Q: What does PET-OMAD-S (machine-learned potential) give for AgLiS [Cmcm] (+2% equibiaxial strain in (010), other strain components zero)?
A: The E(ε) − E(0) is 2.309 meV atom⁻¹ and the mean in-plane normal stress in the tension-positive convention is 0.986 GPa.

Q: What does PET-OMAD-S (machine-learned potential) give for AuAg2Sn [Pmm2] (-1.6% biaxial strain in the (010) plane)?
A: The E(ε) − E(0) is 2.928 meV atom⁻¹ and the mean in-plane normal stress in the tension-positive convention is -1.677 GPa.

Task: estimate the PBE result for PbSi7C8 [P3m1] (-2% uniaxial strain along [0001]).
Answer: E(ε) − E(0) 6.769 meV atom⁻¹ and uniaxial normal stress (compression negative) -9.557 GPa

Q: What does PET-OMat-S (machine-learned potential) give for Ru<sub>5</sub>Ni<sub>3</sub> [Pmm2] ((001) in-plane biaxial strain of -1.2%)?
A: The E(ε) − E(0) is 5.636 meV atom⁻¹ and the mean in-plane normal stress in the tension-positive convention is -5.998 GPa.

Q: What does PBEsol give for ordered PbZr<sub>0.5</sub>Ti<sub>0.5</sub>O<sub>3</sub> [I4mm] ((100) in-plane biaxial strain of -1%)?
A: The E(ε) − E(0) is 2.075 meV atom⁻¹ and the mean in-plane normal stress in the tension-positive convention is -2.261 GPa.

Q: What does MS2 give for SiGe [P-6m2] (-1% biaxial strain in the (10-10) plane)?
A: The E(ε) − E(0) is 2.786 meV atom⁻¹ and the mean in-plane normal stress in the tension-positive convention is -2.123 GPa.

Task: estimate the PBEsol result for a two-dimensional structure of WVSe<sub>2</sub>Te<sub>2</sub> (uniaxial Δa/a<sub>0</sub> = +6% at fixed transverse dimensions, with a the shortest lattice vector) (remark: doubtful).
Answer: E(ε) − E(0) 18.28 meV atom⁻¹

Q: What does PET-OMat-S (machine-learned potential) give for Co4Ge7Si [C2] (-1.5% uniaxial strain along [100])?
A: The E(ε) − E(0) is 1.687 meV atom⁻¹ and the uniaxial normal stress (compression negative) is -2.511 GPa.